First-principles data

Q: What does r²SCAN+D3(BJ) give for Mg2SiSe4 (Fd-3m, #227) (remark: doubtful)?
A: The static dielectric constant is 12.7.

Task: estimate the TM result for cubic antiperovskite Mg3NSb.
Answer: formation energy per atom -0.68 eV atom⁻¹

Q: What does TASK give for CuInSnSe4 (I-4, #82)?
A: The theoretical smallest direct gap is 1.075 eV.

Q: What does HSE give for ordered Sn0.75Ge0.25O2 (R-3, #148)?
A: The theoretical smallest direct gap is 2.728 eV.

Q: What does r²SCAN give for ZnSiO3 (Ibam)?
A: The lattice parameter a is 9.362 Å, the b is 10.87 Å, the cell length c is 5.475 Å, the density ρ is 3.373 g/cm³, the mean distance to the closest neighbouring atom is 1.683 Å and the mean nearest-neighbour (NN) distance of zinc for a coordination number of 4 is 1.936 Å.
When ZnSiO3 (amorphous) is measured, the density is 3.86 g/cm³ (glass).

Task: estimate the r²SCAN result for CuAuCdGeTe4 (I-4, #82) (with the lattice vectors of CuAuCdSiTe4) (remark: without LO-TO splitting).
Answer: top zone-centre optical mode 222 cm⁻¹

Q: What does TM give for RbVTe3 (C2221) (on the lattice of CsVTe3) (remark: doubtful)?
A: The density of states N(E) averaged over approximately EF ± 0.2 eV is 0.288 states/eV per atom.

Task: estimate the MACE-MPA-0 (machine-learned potential) result for Pt2Al (I4/mmm).
Answer: volume per atom 14.9 Å³/atom

Task: estimate the GGA-PBEsol result for Mo2RhAl9 (P312, #149) (remark: without LO-TO splitting).
Answer: top zone-centre optical mode 384 cm⁻¹

Q: What does r²SCAN give for LiAg2Sc3O6 (C2/m)?
A: The effective mass of electrons is 0.71 m₀.

Q: What does HSE give for Cd3Ir2Ag (P4/mmm, #123) (remark: without LO-TO splitting)?
A: The top zone-centre optical mode is 182 cm⁻¹.

Q: What does GGA-PBEsol give for AgTlTe (P-6m2)?
A: The Hill shear modulus is 11.76 GPa, the isotropic Young's modulus in the Voigt–Reuss–Hill (VRH) scheme is 31.84 GPa, the total energy with respect to the Pnma structure is 42.04 meV/atom, the isotropic Poisson ratio (VRH) is 0.354, the longitudinal acoustic velocity (polycrystalline average) is 2.488 km/s and the polycrystalline transverse sound velocity is 1.182 km/s.